Simulation summary

compound & symmetry & method & calculated smallest direct gap [eV] \\
\hline
monoclinic ScGaO3 & C2/m & GGA-PBEsol & 3.458 \\
rhombohedral Pb2ZrHfO6 & R3m & HSE06@PBE & 4.515 \\